DFT results

crystal  symmetry  functional  theoretical E_g (direct) [eV]  crystal density [g/cc]  energy relative to competing phases [meV per atom]
rhombohedral zinc phosphorus triselenide (Zn2P2Se6)  R-3  r2SCANh  2.57  4.62  -3